With PBE, we obtain for Na2CoRuO4 in C2/m, monoclinic (+2.4% biaxial strain parallel to (100), zero out-of-plane strain) a near-Fermi-level density of states (DOS, window half-width ≈ 0.2 eV) of 0.629 states/eV per atom, a spin polarization near the Fermi level of -78.62 %, a largest atomic spin magnetic moment of 2.580 Bohr magnetons, a strain energy Es of 10.15 meV atom⁻¹ and an avg. in-plane stress (+ = tension) of 5.635 GPa.